According to rev-vdW-DF2, orthorhombic Sc4AgAl3 [Pmmm, No. 47] has an energy of formation of -0.43 eV/atom.